Calculated properties

Calculations on WSeS (C2/m) with r2SCAN+rVV10 yield a shear modulus of 39 GPa and a Young's modulus of 95 GPa.
Calculations on Mo2GaAlGe2 (C2) (slab: large) with RPBE yield an adsorption energy of H by RPBE of -0.39 eV, an adsorption energy of N by RPBE of -0.66 eV and an adsorption energy of H less that of N by RPBE of 0.27 eV.
With r2SCAN0, we obtain for triclinic Ca7Mg16GeF48 (#1) a volume of 12.9 Å³/atom.
With r²SCAN, we obtain for the monoclinic Co4Ge3As(101) surface (#6) a surface energy of 1.61 J/m2.
Calculations on the cubic Tl3TaS4(310) surface (#217) with r²SCAN (remark: perhaps lowered by a distortion) yield a surface energy of 0.23 J/m2.
Calculations on the trigonal Ni2Zn2Ge(01-12) surface (#164) (treated as non-magnetic) with r²SCAN yield a surface energy of 1.41 J/m2.
Calculations on tetragonal SnMoO4 (#109) with SCAN yield a volume of 11.7 Å³/atom.
With r2SCAN+rVV10, we obtain for tetragonal ZnSnBi2 (#122) a formation energy of 0.08 eV/atom.
With r2SCAN+rVV10, we obtain for trigonal Ag12Ti5SnS18 (#143) a volume of 19.8 Å³/atom.
Calculations on orthorhombic Rb2CuCl3 (#62) with r²SCAN yield a shear modulus of 11 GPa and a Young's modulus of 27 GPa.
With r²SCAN, we obtain for the orthorhombic Mg2In2O5(110) surface (#55) (remark: may be polar) a surface energy of 1.84 J/m2.
Calculations on CdPd7BrF15 (P1) with r2SCAN0 yield a volume of 13.2 Å³/atom.
With r²SCAN, we obtain for hexagonal LaRhSn (#189) an energy of the cheapest swap of two unlike atoms of 1.67 eV.
Calculations on monoclinic Cs3Ti8O16 (#8) with r²SCAN yield a volume of 16.3 Å³/atom.
With RPBE, we obtain for the tetragonal Ta4Ru5(001) surface (#139) (slab: large) an adsorption energy of H by RPBE of -0.44 eV.
With r²SCAN, we obtain for rhombohedral CaHf2(CN2)2N2 (#166) a magnetic moment of 0.00 μB/atom.